Computed values

At the PBEsol level, BiLaMg₂O₆ [R3, #146] shows an effective mass of electrons of 0.47 m_e.

At the rev-vdW-DF2 level, SrPbF6 [R-3] (on the lattice of BaPbF6) shows an effective mass of electrons of 0.69 m_e.

According to r2SCAN+D3(BJ), C4Cl6 [C2/m] has an effective mass of electrons of 1.73 m_e.

According to HSE06+D3(BJ), LiC₂N₃ [Cmcm, #63] (remark: doubtful) has an effective mass of electrons of 0.97 m_e.

According to r²SCAN, GeSi5 [P-3m1] (-2% uniaxial strain along [0001]) has an effective mass of electrons of 0.29 m_e.

At the r2SCAN+rVV10 level, GaBN₂ [Aem2, #39] (at the lattice parameters of AlBN₂) (remark: doubtful) shows an effective mass of electrons of 0.72 m_e.

At the r2SCAN+D3(BJ) level, Kr [P63/mmc] (-1% uniaxial strain along [1-100]) shows an effective mass of electrons of 0.47 m_e. In experiments on unstrained Kr (solid, Fm-3m), the electron mass is 0.5 m_e (from Wannier series of methyl iodide impurity, impurity absorption spectra).

According to r²SCAN, TiSi2O6 [C2] (+2.4% uniaxial strain along [010]) (remark: doubtful) has an effective mass of electrons of 5.41 m_e.

At the r²SCAN level, InAlGa₆As₇Sb [Cm, #8] (uniaxially strained by -0.5% along [001]) shows an effective mass of electrons of 0.06 m_e.

At the HSE06+D3(BJ) level, InAlTeS2 [Cm] shows an effective mass of electrons of 0.21 m_e.

At the EV93 level, ordered Ga₀.₆₂₅Al₀.₃₇₅As [R3m, #160] shows an effective mass of electrons of 0.09 m_e.

According to r²SCAN, CuKPb₂S₂F₂ [P4̄m2, #115] (at the lattice parameters of Pb₂AgCuS₂F₂) has an effective mass of electrons of 0.37 m_e.

At the PBEsol level, Ba2CdPBi [Cmc21] (remark: doubtful: the gap is so narrow that the bands may be inverted) shows an effective mass of electrons of 0.09 m_e.

According to r²SCAN, SnZrSe₂S₂ [P4̄, #81] has an effective mass of electrons of 0.65 m_e.

According to r²SCAN, HgPbSe₂ [Pmc2₁, #26] has an effective mass of electrons of 0.47 m_e.

According to PBEsol, ZnO [P3m1, #156] (uniaxially strained by -1.2% along [112̄0]) has an effective mass of electrons of 0.12 m_e. In the lab, unstrained ZnO (wurtzite, P63mc) shows an electron mass of 0.27 m_e.

At the LDA level, SrTaH7 [P21/m] (remark: doubtful) shows an effective mass of electrons of 2.30 m_e.

At the HSE12s level, kesterite ZnCu₂SiS₄ [I4̄, #82] (at the lattice parameters of Cu₂ZnGeS₄) shows an effective mass of electrons of 0.24 m_e.

At the r2SCAN+D3(BJ) level, CCl₃F₃Pb [C2/m, #12] shows an effective mass of electrons of 1.71 m_e.

At the r²SCAN level, baddeleyite-type ScOF ((001) biaxial strain, ε = -1%) shows an effective mass of electrons of 2.46 m_e.

At the HSE06+D3(BJ) level, C₈H₂₂N₂O₂₀ [P1̄, #2] (4.5 GPa) (remark: doubtful) shows an effective mass of electrons of 5.75 m_e.

According to r²SCAN, C₁₄H₁₄Cl₂HgN₂O [P1̄, #2] (remark: doubtful) has an effective mass of electrons of 3.69 m_e.

At the HLE16 level, La2TaNbN4O2 [Pm] (remark: doubtful) shows an effective mass of electrons of 4.55 m_e.

At the r2SCAN+rVV10 level, Sn₂PdNiS₆ [Cm, #8] (at the lattice parameters of PdPtSn₂S₆) shows an effective mass of electrons of 0.49 m_e.